First-principles data

CsF6HgNa(11-20) [P312, No. 149], slab thickness = 8.9 Å; DFT (LDA); ionization potential (IP) 7.95 eV
PdCrO4 [Cmmm]; AM05; density of electronic states g(E) within roughly 0.2 eV on either side of the Fermi level 0.416 states/eV per atom; spin polarisation in the vicinity of the Fermi level 32.95 %; highest spin moment of any atom 1.574 μ_B
Ti5In6 [Immm], (001) surface, 19.8 Å film; DFT (r2SCAN); work function φ 3.96 eV
Mg5S5SeZn [R3, No. 146]; MACE-MPA-0 (machine-learned potential); ΘD (elastic) 328.7 K
Ga2In9Mg [P4/mmm, No. 123], neutral Ar in an interstitial position (Ar_i), 24-atom supercell, elemental reference states; DFT-PBEsol; E_f 1.52 eV
Cd3Zr [Pm-3m, No. 221]; hybrid DFT (HSE06); calculated energy band gap 0.00 eV
C2HfTi [P4/nmm, No. 129], neutral native C interstitial (C_i), 32-atom supercell; OFR2; density of electronic states g(E) within roughly 0.4 eV on either side of the Fermi level 0.190 states/eV per atom
Pd2Au2AgCu2 [C2/m], (001) surface, 11.8 Å film; HSEsol; density of electronic states g(E) within roughly 0.2 eV on either side of the Fermi level 0.226 states/eV per atom
Ag4Sn [I4/m, No. 87]; r²SCAN+D3(BJ)+SOC; density of electronic states g(E) within roughly 0.2 eV on either side of the Fermi level 0.248 states/eV per atom
Ga2VZn [I-4m2, No. 119]; DFT-PBEsol; formation energy -0.16 eV atom⁻¹
Al3As8In5 [Cm, No. 8], neutral In vacancy defect (Vac_In) (site 2 of 5), 32-atom supercell; DFT-PBEsol; calculated max. energy gap near EF 0.310 eV; calculated ε(lowest unoccupied) − ε(highest occupied) 0.000 eV
S6Se2TaW3 [Pmm2, No. 25], Br incorporated on the Se sublattice (Br_Se), 1-in-4 replacement; r²SCAN+rVV10; density of electronic states g(E) within roughly 0.4 eV on either side of the Fermi level 0.154 states/eV per atom
Hf4Se6Te4Zr [P3m1, No. 156]; r²SCAN+D3(BJ); density of electronic states g(E) within roughly 0.4 eV on either side of the Fermi level 0.171 states/eV per atom
Ga3InMg4Zn8 [P-1, No. 2]; r²SCAN+D3(BJ); density of electronic states g(E) within roughly 0.4 eV on either side of the Fermi level 0.306 states/eV per atom
CoLa2Si2 [C2/m, No. 12]; DFT (r2SCAN); formation energy -0.63 eV atom⁻¹
AgSnMnTe3, (001) film, about 9 Å thick (on the ordered crystal's own axes), with S for the outermost Te; WC; highest spin moment of any atom 3.795 μ_B